Calculated properties

1. TaNbWMn (F$\bar{4}$3m): r2SCAN volume magnetization μ$_{0M}$ 0.13 T, spin polarisation P(E$_{F}$) -58 %